Task: estimate the r2SCAN+rVV10 result for the (010) surface of Ag2CdSnTe2Se2 (space group Fmm2) (ending in half a plane of Ag2Te2 over CdSnSe2).
Answer: surface energy σ 0.51 J m⁻²

Q: What does r²SCAN give for the (0001) surface of Ba2La2ZnW2O12 (space group R-3) (ending in Ba over 3 O)?
A: The surface energy σ is 0.52 J m⁻².

Task: estimate the r²SCAN result for a (10$\bar{1}$)-oriented surface of Sr$_2$MnReO$_6$ double perovskite (top layer O, then O and O).
Answer: surface energy σ 0.99 J m⁻²

Q: What does r²SCAN give for the (110) surface of CrB-type LaGa (space group Cmcm) (ending in La over Ga)?
A: The surface energy σ is 1.15 J m⁻².

Task: estimate the r²SCAN result for a (110)-oriented surface of NpCu$_4$Al$_8$ (space group I4/mmm) (top layer half a plane of Cu, then 2 Al).
Answer: surface energy σ 1.53 J m⁻²

Task: estimate the r²SCAN result for the (110) surface of CuInS2 (space group Pna21) (ending in CuS over S).
Answer: surface energy σ 0.63 J m⁻²

Q: What does r²SCAN give for the (01-12) surface of delafossite LuAgO2 (space group R-3m) (ending in O over LuAg)?
A: The surface energy σ is 0.84 J m⁻².

Q: What does r²SCAN give for a (010)-oriented surface of ScTa$_4$B$_6$ (space group Cmmm) (top layer B, then Ta, Ta, B and B)?
A: The surface energy σ is 3.29 J m⁻².

Q: What does r²SCAN give for the (10-10) surface of Ba3Nb6Si4O26 (space group P-62m) (ending in 2 O over Ba)?
A: The surface energy σ is 1.06 J m⁻².

Task: estimate the r²SCAN result for a (001)-oriented surface of Ba$_3$Tb$_2$O$_5$Cl$_2$ (space group I4/mmm) (top layer Cl, then Ba).
Answer: surface energy σ 0.18 J m⁻²

Q: What does r2SCAN+rVV10 give for a (001)-oriented surface of Sc$_4$Te$_4$Se (space group C2/m) (top layer Te, then Sc and Te)?
A: The surface energy σ is 0.45 J m⁻².

Task: estimate the r2SCAN+rVV10 result for a (010)-oriented surface of RbAgUS$_3$ (space group Cmcm) (top layer Rb, then 2 S).
Answer: surface energy σ 0.50 J m⁻²